Calculated properties

| Crystal | Symmetry | System | Method | Remark | Result |
|---|---|---|---|---|---|
| GaAgMg<sub>2</sub>Ba | I4mm | (100) slab, t<sub>film</sub> = 9.3 Å | r²SCAN | - | N(E) within ~0.2 eV of E<sub>F</sub> 0.527 states/eV per atom |
| AuPtW | P4/nmm | - | r2SCAN+SOC | - | N(E) within ~0.2 eV of E<sub>F</sub> 0.447 states/eV per atom |
| ZrNb3C3 | R3m | (11-20) surface, 6.3 Å film | r²SCAN | - | N(E) within ~0.2 eV of E<sub>F</sub> 0.708 states/eV per atom |
| Al<sub>3</sub>RuSc<sub>2</sub> | P6<sub>3</sub>/mmc | (10-10) slab, t<sub>film</sub> = 13.7 Å | r²SCAN | - | N(E) within ~0.2 eV of E<sub>F</sub> 0.688 states/eV per atom |
| VGaO2 | R-3m | - | rMS-RPBEl | - | N(E) within ~0.2 eV of E<sub>F</sub> 0.651 states/eV per atom; average electron speed at the Fermi level 2.951 10⁵ m/s |
| CrTi<sub>4</sub>N<sub>5</sub> | I4/mmm | (001) slab, t<sub>film</sub> = 10.4 Å | PBEsol | not the ground state | N(E) within ~0.2 eV of E<sub>F</sub> 0.475 states/eV per atom; spin polarization around the Fermi energy 8.45 %; largest atomic spin magnetic moment 1.933 μ_B |
| Ta<sub>8</sub>Ti | I4/mmm | (100) slab, t<sub>film</sub> = 19.6 Å | r2SCAN+SOC | - | N(E) within ~0.2 eV of E<sub>F</sub> 1.238 states/eV per atom |
| Cd<sub>2</sub>Ba | Imma | (110) slab, t<sub>film</sub> = 8.8 Å | HSE12 | - | N(E) within ~0.2 eV of E<sub>F</sub> 0.688 states/eV per atom |